Computed values

CsPbSb in R3m / TPSSh / theoretical band-gap energy 0.7 eV
CaHgO2 in R-3m, #166, +4.5% uniaxial strain along [11-20], other dimensions held / MVS / theoretical band-gap energy 2.7 eV
Pd3MgCu2 in P-3m1, on the lattice of Pd3AgCu2 / HSEsol+SOC / theoretical band-gap energy 0.0 eV
F4FeLi in Cmmm, #65 / rSCAN / theoretical band-gap energy 2.0 eV
AlCuHg2Se4 in I-4, #82 / r²SCAN+rVV10 (remark: doubtful: the gap is so narrow that the bands may be crossed or inverted) / theoretical band-gap energy 0.1 eV
MgN2Zr in R-3m, #166, -2% biaxial strain in the (0001) plane / r²SCAN+rVV10 / theoretical band-gap energy 1.2 eV
Al2B5N6P in R3m, -1.5% biaxial strain in the (0001) plane / revTPSS / theoretical band-gap energy 0.0 eV
AgBC4P4 in P-43m / MS0 / theoretical band-gap energy 3.4 eV
CuF3 in C2/m, #12, -1.6% biaxial strain in the (001) plane / HSE06+D3(BJ) / theoretical band-gap energy 3.8 eV
TaAu in P4/nmm, on the lattice of TaPt / HSE / theoretical band-gap energy 0.0 eV
Au2Cl3Na in I4/mmm, #139, on the lattice of NaAg2Cl3 / MS0 / theoretical band-gap energy 0.0 eV
Zr3Nb3C4 in C2 / HSE / theoretical band-gap energy 0.0 eV
stannite Cu2SiTe4Zn / HSE / theoretical band-gap energy 1.1 eV; vs expt.: band gap = 1.47 eV (stannite, 300 K, direct)
Mo2SeTe3 in Pm, #6, +1.5% uniaxial strain along [100] / rVV10 / theoretical band-gap energy 0.0 eV
Br3CsIn in Imm2, #44 / HSE / theoretical band-gap energy 3.6 eV
Ca4Cd in P-1, #2 / r²SCAN / theoretical band-gap energy 0.0 eV